First-principles data

| compound | symmetry | method | remark | mixing enthalpy with respect to P4/nmm TaSiTe and P4/nmm ZrSiTe [meV atom⁻¹] |
|---|---|---|---|---|
| ZrTaSi2Te2 | Imma | vdW-DF-C09 | doubtful: it includes the strain energy of another functional's geometry | 7.100 |